Eu3Fe5O12 (Ia-3d): theory against experiment

Shear modulus
- calculated, B3LYP: 74.7 GPa
- calculated, PBE0: 77.5 GPa
- calculated, r2SCAN+D3: 72.1 GPa
- calculated, DFT-LDA: 61 GPa
- calculated, r²SCAN: 71.5 GPa
- calculated, r2SCAN+D4: 72.2 GPa
- calculated, r2SCAN0: 82.4 GPa
- calculated, HSE: 77.3 GPa
- calculated, GGA-PBE: 54.6 GPa
- calculated, HSE06+D3: 79 GPa
- calculated, revPBE+D3: 56.2 GPa
- calculated, GGA-PBEsol: 56.2 GPa
- calculated, r2SCAN+rVV10: 72.1 GPa
- calculated, r2SCAN+U: 72.9 GPa
- lab: 74.5 GPa (garnet, 298 K, Hill average of single-crystal stiffnesses)